First-principles data

1. gas-phase reaction Al(CH3CH(CH3)O)(CH3)2 + B(OH)(OSiH3)2 → Al(OB(OSiH3)2)(CH3CH(CH3)O)(CH3) + CH4, second reactant: a molecular model of boron's hydroxyl; surface modeled: silica: ωB97M-V//ωB97X-D3(BJ) Eckart tunneling factor at the highest transition state (100 °C) 1, Eckart tunneling factor at the highest transition state (200 °C) 1, Eckart tunneling factor at the highest transition state (300 °C) 1, Eckart tunneling factor at the highest transition state (400 °C) 1
2. exchange reaction Al(CH3)2Cl(g) + Si2H6(g) → AlH(CH3)2(g) + SiH3SiH2Cl(g): ωB97M-V//ωB97X-D3(BJ) Eckart tunneling factor at the highest transition state (100 °C) 1, Eckart tunneling factor at the highest transition state (200 °C) 1, Eckart tunneling factor at the highest transition state (300 °C) 1, Eckart tunneling factor at the highest transition state (400 °C) 1
3. bimolecular gas-phase insertion step SiF2 + SiCl4 → SiCl3SiClF2: ωB97M-V//ωB97X-D3(BJ) Eckart tunneling factor at the highest transition state (100 °C) 1, Eckart tunneling factor at the highest transition state (200 °C) 1, Eckart tunneling factor at the highest transition state (300 °C) 1, Eckart tunneling factor at the highest transition state (400 °C) 1
4. gas-phase silylation reaction RuCl2(CO)3 + Si2H6 → Ru(SiH3)Cl(CO)3 + SiH3Cl: ωB97M-V//ωB97X-D3(BJ) Eckart tunneling factor at the highest transition state (100 °C) 1, Eckart tunneling factor at the highest transition state (200 °C) 1, Eckart tunneling factor at the highest transition state (300 °C) 1, Eckart tunneling factor at the highest transition state (400 °C) 1
5. gas-phase reaction Ti(N(CH3)2)4 + Si(OH)(NH2)3 → Ti(OSi(NH2)3)(N(CH3)2)3 + HN(CH3)2, second reactant: a molecular model of a silanol on nitride; surface modeled: silicon nitride: ωB97M-V//ωB97X-D3(BJ) Eckart tunneling factor at the highest transition state (100 °C) 1, Eckart tunneling factor at the highest transition state (200 °C) 1, Eckart tunneling factor at the highest transition state (300 °C) 1, Eckart tunneling factor at the highest transition state (400 °C) 1
6. the gas-phase reaction Hf(MeCp)2(CH3)2 + HOSiH2OSiH2OH → Hf(OSiH2OSiH2OH)(MeCp)(CH3)2 + MeCpH, second reactant: a molecular model of a pair of neighbouring silanols; surface modeled: silica; MeCpH: 1-methylcyclopentadiene: ωB97M-V//ωB97X-D3(BJ) (remark: another of the model's groups binds in the highest saddle, which may lie too low) Eckart tunneling factor at the highest transition state (100 °C) 2.4, Eckart tunneling factor at the highest transition state (200 °C) 1.7, Eckart tunneling factor at the highest transition state (300 °C) 1.4, Eckart tunneling factor at the highest transition state (400 °C) 1.3
7. gas-phase reaction HfCpCl3 + Si(OH)(CH3)(OSiH3)2 → Hf(OSi(CH3)(OSiH3)2)CpCl2 + HCl, second reactant: a molecular model of a silanol beside a methyl; surface modeled: a low-k organosilicate: ωB97M-V//ωB97X-D3(BJ) Eckart tunneling factor at the highest transition state (100 °C) 1, Eckart tunneling factor at the highest transition state (200 °C) 1, Eckart tunneling factor at the highest transition state (300 °C) 1, Eckart tunneling factor at the highest transition state (400 °C) 1
8. gas-phase reaction Al(C2H5)3 + HI → Al(C2H5)2I + C2H6: ωB97M-V//ωB97X-D3(BJ) Eckart tunneling factor at the highest transition state (100 °C) 0.89, Eckart tunneling factor at the highest transition state (200 °C) 0.90, Eckart tunneling factor at the highest transition state (300 °C) 0.91, Eckart tunneling factor at the highest transition state (400 °C) 0.92
9. oxidative addition NiCl2(g) + NH3(g) → NiH(NH2)Cl2(g): ωB97M-V//ωB97X-D3(BJ) (ωB97X-V for some structures) Eckart tunneling factor at the highest transition state (100 °C, singlet path) 1.1, Eckart tunneling factor at the highest transition state (200 °C, singlet path) 1.1, Eckart tunneling factor at the highest transition state (300 °C, singlet path) 1, Eckart tunneling factor at the highest transition state (400 °C, singlet path) 1
10. gas-phase silylation reaction TiCl4 + SiHCl3 → Ti(SiCl3)Cl3 + HCl: ωB97M-V//ωB97X-D3(BJ) Eckart tunneling factor at the highest transition state (100 °C) 1.2, Eckart tunneling factor at the highest transition state (200 °C) 1.1, Eckart tunneling factor at the highest transition state (300 °C) 1.1, Eckart tunneling factor at the highest transition state (400 °C) 1.1
11. exchange reaction BBr3(g) + SiH3N(CH3)2(g) → BBr2N(CH3)2(g) + SiH3Br(g): ωB97M-V//ωB97X-D3(BJ) Eckart tunneling factor at the highest transition state (100 °C) 1, Eckart tunneling factor at the highest transition state (200 °C) 1, Eckart tunneling factor at the highest transition state (300 °C) 1, Eckart tunneling factor at the highest transition state (400 °C) 1
12. gas-phase protolysis Ir(MeCp)(cod) + CH3OH → Ir(CH3O)(cod) + MeCpH, MeCpH: 1-methylcyclopentadiene, cod: 1,5-cyclooctadiene: ωB97M-V//ωB97X-D3(BJ) Eckart tunneling factor at the highest transition state (100 °C) 1, Eckart tunneling factor at the highest transition state (200 °C) 1, Eckart tunneling factor at the highest transition state (300 °C) 1, Eckart tunneling factor at the highest transition state (400 °C) 1